Task: estimate the HSE06 hybrid DFT result for Ba2GeTe2S2 in P21/m, #11.
Answer: theoretical minimum vertical gap between the valence and conduction bands 1.78 eV

Task: estimate the HSE06 hybrid DFT result for TbSeI in Pmmn (remark: 4f levels left out).
Answer: theoretical minimum vertical gap between the valence and conduction bands 2.95 eV and theoretical fundamental gap including spin–orbit effects 2.74 eV

Task: estimate the HSE06 hybrid DFT result for Ag2SiO3 in P212121, #19.
Answer: theoretical minimum vertical gap between the valence and conduction bands 2.03 eV and theoretical fundamental gap including spin–orbit effects 2.01 eV

Task: estimate the HSE06 hybrid DFT result for Ag2GeO3 in P212121.
Answer: theoretical minimum vertical gap between the valence and conduction bands 1.31 eV

Q: What does HSE06 hybrid DFT give for spinel CdDy2S4 (remark: 4f levels left out)?
A: The theoretical minimum vertical gap between the valence and conduction bands is 2.03 eV and the theoretical fundamental gap including spin–orbit effects is 1.98 eV.
In experiments on it, the band gap is 2.5 eV (spinel).

Task: estimate the HSEsol result for chalcopyrite ZnGeSb2 in I-42d, #122.
Answer: theoretical minimum vertical gap between the valence and conduction bands 0.61 eV, density ρ 5.71 g/cm3 and energy relative to the most stable decomposition products 18 meV/atom

Q: What does HSEsol give for SnMgSb2 in I-42d, #122?
A: The theoretical minimum vertical gap between the valence and conduction bands is 1.05 eV, the density ρ is 4.76 g/cm3 and the energy relative to the most stable decomposition products is 22 meV/atom.

Task: estimate the HSE06 hybrid DFT result for Ga3LaSrO7 in Cmm2, #35.
Answer: theoretical minimum vertical gap between the valence and conduction bands 5.04 eV